Simulation summary

amorphous InGaZnO4 cooled from the melt at 3 K/ps, Zn atom (bonded to 4 O; 3.58 Å from the defect) at interstitial H (charge -1; as H on metal; nearest metals Zn at 1.8 Å, In at 2.0 Å, Zn at 2.1 Å, Ga at 3.1 Å and Ga at 3.4 Å) by HSE06 on r²SCAN geometries (remark: such values missed their lab check; a learned potential made the glass; usually not the lowest form at this charge; includes a lasting rearrangement of the glass) => QCC C_Q for Zn-67 -23.2 MHz
a-InGaZnO (In:Ga:Zn = 1:3:6), Zn atom (bonded to 5 O at 1.91 to 2.34 Å), defect-free, quenched sample 4 by r²SCAN with semicore states (remark: such values missed their lab check; a learned potential made the glass) => QCC C_Q for Zn-67 -27.7 MHz
In-Zn-O in the amorphous phase (In:Zn at. ratio 1:5), Zn atom (bonded to 4 O; to 5 O without the defect; 3.71 Å from the defect) at an O vacancy holding one H (charge +1; as H on metal; the missing O was bonded to 4 Zn; nearest metals Zn at 1.8 Å, Zn at 1.8 Å, Zn at 2.4 Å, Zn at 2.9 Å and Zn at 3.1 Å) by DFT (r2SCAN) (remark: such values missed their lab check; a learned potential made the glass) => QCC C_Q for Zn-67 25.1 MHz, quadrupole asymmetry parameter η 0.73
a-InGaZnO (In:Ga:Zn = 1:1:4), Zn atom (bonded to 5 O; 3.07 Å from the defect) at an O vacancy (charge +2; the missing O was bonded to 1 In and 3 Zn; nearest metals Zn at 2.4 Å, Zn at 2.4 Å, Zn at 2.4 Å, In at 2.6 Å and Zn at 3.1 Å) by HSE06 on r²SCAN geometries (remark: such values missed their lab check; a learned potential made the glass; includes a lasting rearrangement of the glass) => QCC C_Q for Zn-67 23.3 MHz